Simulation summary

HSE06-D3(BJ)//r²SCAN+rVV10 predicts that the reaction O-Ti(C5Me5)(OMe)2* + O3 → O-Ti(OMe)2(C5Me5O3)* (oxidant's insertion; following O-H* + Ti(C5Me5)(OMe)3 → O-Ti(C5Me5)(OMe)2* + MeOH; the grafted Ti is bonded to one O of the surface) on α-cristobalite SiO2(101) with 4.9 single Si-OH groups per nm² (cell cross-section 1.63 nm² parallel to the surface) (remark: not checked against measurements; one determinant describes ozone poorly) has a transition state energy with respect to the isolated reactants of 0.29 eV and a back-reaction barrier (largest minimum-to-saddle climb) of 1.18 eV.
r²SCAN+rVV10 gives the reaction Al-O + NH3 → Al-NH2 + H-O of one molecule with one Al-O bond in amorphous LaAlO3 (at one 1.81 Å bond picked as typical, with the attacked Al bonded to 4 O, and the leaving O to 2 Al and 2 La at angles of 94°, 97° and 158° to the bond) (remark: barely checked against measurements; a learned potential made the glass; other bonds change too; probably about 0.2 eV too low, to judge by coupled cluster on molecules; the search is unsure in glasses with a metal; the attacked bond doesn't fully break) a transition-state energy relative to the gas-phase molecule and pristine glass of 2.11 eV.
HSE06-D3(BJ)//r²SCAN+rVV10 with a ωB97M-V cluster correction gives the etch step (*N)2SiF2 + HF(g) + HF(g) → (*N)SiF3 + *NH + HF(g) (HF breaking the Si-N back bond, with a second HF as the proton's relay; once the site has reacted with 1 HF) on a-Si3N4 with 4.3 NH2/nm² and 4.3 NH/nm² (at the Si atom initially bonded to two F (1.59, 1.61 Å) and two N (1.73, 1.75 Å), 1.73 Å bond cleaved, 1.16 nm² surface cell) (remark: r2SCAN+rVV10 missed its lab check on barriers; a higher saddle may lie on the way; its edge-sharing tetrahedra may be unusually reactive; one patch of a glass that a learned potential made; one site of one small amorphous model; the surface is metastable, as it has a lower form) a barrier height relative to the separated reactants of 0.08 eV and an energy barrier for the back reaction from the adsorbed product complex of 0.98 eV.
r²SCAN+rVV10 gives the reaction O-Ti(NMe2)3* + O3 → O-Ti(NMe2)2(NMeCH2-OOOH)* (oxidant's insertion; following O-H* + Ti(NMe2)4 → O-Ti(NMe2)3* + HNMe2; the grafted Ti is bonded to one O of the surface) on anatase TiO2(001) with a terminal hydroxyl coverage of 4.7 OH/nm² (cell cross-section 1.28 nm² parallel to the surface) (remark: not checked against measurements; one determinant describes ozone poorly; the starting surface has a lower form) a transition state energy with respect to the isolated reactants of -0.80 eV and a reverse barrier of 1.74 eV.
rev-vdW-DF2 on r²SCAN+rVV10 geometries predicts that the reaction Si-H + H2 → Si-H + H2 of one molecule with one Si-H bond in Si52N56H16 model of Si-rich a-SiN:H with 13% hydrogen content (at one 1.5 Å bond picked for a low transition state, with the attacked Si bonded to 1 H, 1 N and 2 Si, and the leaving H to 1 Si) (remark: barely checked against measurements; the glass is a bond-switching model; probably about 0.2 eV too low, to judge by coupled cluster on molecules; a higher saddle may lie on the way) has a transition-state energy relative to the gas-phase molecule and pristine glass of 2.25 eV and a reaction barrier measured from the molecule's most stable state beside the bond of 0.88 eV.
r²SCAN+rVV10 gives the reaction Si-Si + HBr → Si-Br + H-Si of one molecule with one Si-Si bond in a-Si:H with 10 at.% H (H12Si108 model) (one scissile bond of 2.43 Å, chosen for a low-energy TS, Si under attack linked to 4 Si, leaving-group Si linked to 4 Si at 94°, 104° and 126° to the scissile bond) (remark: barely checked against measurements; a learned potential made the glass; some cells of the glass have a lower form; probably about 0.2 eV too low, to judge by coupled cluster on molecules) a transition-state energy relative to the gas-phase molecule and pristine glass of -0.06 eV.
rev-vdW-DF2 on r²SCAN+rVV10 geometries predicts that the reaction Ge-Se + H2S → Ge-SH + H-Se of one molecule with one Ge-Se bond in amorphous GeSe2 (at one 2.36 Å bond picked as typical, with the attacked Ge bonded to 4 Se, and the leaving Se to 2 Ge at an angle of 102° to the bond) (remark: barely checked against measurements; a learned potential made the glass; probably about 0.2 eV too low, to judge by coupled cluster on molecules) has a transition-state energy relative to the gas-phase molecule and pristine glass of 0.91 eV and a reaction barrier measured from the molecule's most stable state beside the bond of 0.56 eV.
r²SCAN+rVV10 predicts that the reaction Si-C + CH3OH → Si-OCH3 + H-C of one molecule with one Si-C bond in amorphous Si40C44H60 (SiC:H, [H] = 42 at.%) (lowest value found among bonds of this type) (remark: barely checked against measurements; the glass is a bond-switching model; probably about 0.2 eV too low, to judge by coupled cluster on molecules; the attacked bond doesn't fully break) has a transition-state energy relative to the gas-phase molecule and pristine glass of 1.10 eV.
PBE0-D3(BJ) on r²SCAN+rVV10 geometries predicts that the reaction Si-O + NH3 → Si-NH2 + H-O of one molecule with one Si-O bond in amorphous TiSi2O6 (at one 1.6 Å bond picked as typical, with the attacked Si bonded to 4 O, and the leaving O to 1 Si and 2 Ti at angles of 100° and 151° to the bond) (remark: barely checked against measurements; a learned potential made the glass; other bonds change too; probably about 0.2 eV too low, to judge by coupled cluster on molecules; the search is unsure in glasses with a metal; the attacked bond doesn't fully break; includes a lasting rearrangement of the glass) has a transition-state energy relative to the gas-phase molecule and pristine glass of 1.90 eV.
PBE0-D3(BJ) on r²SCAN+rVV10 geometries gives the reaction Ge-Ge + CH3OH → Ge-OCH3 + H-Ge of one molecule with one Ge-Ge bond in amorphous GeSe (at one 2.55 Å bond picked for a low transition state, with the attacked Ge bonded to 1 Se and 3 Ge, and the leaving Ge to 3 Se and 1 Ge at angles of 110°, 110° and 127° to the bond) (remark: barely checked against measurements; a learned potential made the glass; other bonds change too; probably about 0.2 eV too low, to judge by coupled cluster on molecules; the highest of 2 saddles; a higher saddle may lie on the way) a transition-state energy relative to the gas-phase molecule and pristine glass of 1.17 eV and a reaction barrier measured from the molecule's most stable state beside the bond of 0.58 eV.